Q: What does r2SCAN give for Ce$_3$ZrO$_8$ (space group P4/mmm) (started as P-4m2) (remark: doubtful: it includes the strain energy of another functional's geometry)?
A: The formation energy is -3.69 eV per atom.

Task: estimate the MS2 result for CaCd$_2$ (space group I4/mmm).
Answer: formation energy -0.24 eV per atom

Task: estimate the vdW-DF-cx result for La$_2$Mn$_2$O$_7$ (space group Fd$\bar{3}$m) (remark: doubtful: it includes the strain energy of another functional's geometry).
Answer: formation energy -2.79 eV per atom

In experiments on MgO (periclase, Fm-3m), the formation enthalpy is -601.49 kJ/mol (298 K, calorimetry).
Task: estimate the LDA result for zinc-blende magnesium oxide.
Answer: formation energy -2.88 eV per atom

Q: What does PBE give for TmNdV$_4$Fe$_{13}$ (space group R3m)?
A: The formation energy is -0.03 eV per atom.

Q: What does PBEsol give for PtRuGeSi (space group Pmn21) (remark: doubtful: it includes the strain energy of another functional's geometry)?
A: The formation energy is -0.56 eV per atom.

Q: What does PBE+D3(BJ) give for AuInBr$_4$ (space group R$\bar{3}$m)?
A: The formation energy is -0.49 eV per atom.

Q: What does PBE give for SnGeS2 (space group R-3m)?
A: The formation energy is -0.31 eV per atom.

Task: estimate the PBEsol result for Fe$_6$CoNi (space group P4/mmm).
Answer: formation energy 0.01 eV per atom

Experiment gives GaS (P63/mmc) a formation enthalpy of -209.2 kJ/mol (298 K).
Task: estimate the r2SCAN result for GaS (gallium(II) sulfide) (space group Fm$\bar{3}$m) (remark: doubtful: it includes the strain energy of another functional's geometry).
Answer: formation energy -0.48 eV per atom

Q: What does rev-vdW-DF2 give for BiGe$_2$InTe$_5$ (space group P3m1)?
A: The formation energy is -0.17 eV per atom.

Q: What does PBE give for a two-dimensional (2D) nanosheet of BiSb$_3$Se$_6$?
A: The formation energy is -0.29 eV per atom.